orthorhombic Ba$_4$RhIr$_2$O$_{10}$ [Cmc2$_1$] by r²SCAN => electron DOS mass m$_{de}$ 3.9 m_e, N$_C$ (300 K) 1.9e+20 per cm³, ΔE to next CB (same spin) 0.00 eV, exchange splitting between the conduction band minima of the two spin channels 0.37 eV, hole effective mass m$_p$* 5.8 m_e, hole density-of-states effective mass 5.8 m_e
tetragonal Tl$_4$PbSe$_3$ [P4/ncc] by r2SCAN+rVV10 => electron DOS mass m$_{de}$ 0.20 m_e, N$_C$ (300 K) 2.3e+18 per cm³, energy difference between the first and second conduction bands 0.45 eV, hole effective mass m$_p$* 0.26 m_e, hole density-of-states effective mass 0.28 m_e, valence band effective density of states N$_v$ at 300 K 3.8e+18 per cm³
triclinic Fe$_2$HfSnO$_6$ [P1] by r2SCAN+U => electron DOS mass m$_{de}$ 0.25 m_e, N$_C$ (300 K) 3.2e+18 per cm³, ΔE to next CB (same spin) 1.23 eV, exchange splitting between the conduction band minima of the two spin channels 0.08 eV, hole effective mass m$_p$* 19 m_e, hole density-of-states effective mass 14 m_e
triclinic C$_{18}$H$_{36}$La$_2$O$_{18}$S$_6$ [P$\bar{1}$] by r2SCAN+rVV10 => electron DOS mass m$_{de}$ 11 m_e, N$_C$ (300 K) 9.7e+20 per cm³, energy difference between the first and second conduction bands 0.00 eV, hole effective mass m$_p$* 10 m_e, hole density-of-states effective mass 7.2 m_e, valence band effective density of states N$_v$ at 300 K 4.8e+20 per cm³
monoclinic CsNd(SeO$_3$)$_2$ [C2/c] by r²SCAN => electron DOS mass m$_{de}$ 5.1 m_e, N$_C$ (300 K) 2.9e+20 per cm³, energy difference between the first and second conduction bands 0.10 eV, hole effective mass m$_p$* 3.8 m_e, hole density-of-states effective mass 5.2 m_e, valence band effective density of states N$_v$ at 300 K 2.9e+20 per cm³
orthorhombic Mg$_6$NiFeO$_8$ [Pmmm] by r2SCAN+U => electron DOS mass m$_{de}$ 2.5 m_e, N$_C$ (300 K) 1e+20 per cm³, ΔE to next CB (same spin) 0.32 eV, hole effective mass m$_p$* 20 m_e, hole density-of-states effective mass 16 m_e, valence band effective density of states N$_v$ at 300 K 1.6e+21 per cm³
RaLaZnRuO6 [Cm] by r²SCAN => electron DOS mass m$_{de}$ 4.6 m_e, N$_C$ (300 K) 2.4e+20 per cm³, ΔE to next CB (same spin) 0.03 eV, hole effective mass m$_p$* 9.3 m_e, hole density-of-states effective mass 15 m_e, valence band effective density of states N$_v$ at 300 K 1.5e+21 per cm³
triclinic C$_6$H$_{18}$N$_{16}$O$_6$ [P$\bar{1}$] by r2SCAN+rVV10 => electron DOS mass m$_{de}$ 5.2 m_e, N$_C$ (300 K) 2.9e+20 per cm³, energy difference between the first and second conduction bands 0.08 eV, hole effective mass m$_p$* 6.7 m_e, hole density-of-states effective mass 7.7 m_e, valence band effective density of states N$_v$ at 300 K 5.4e+20 per cm³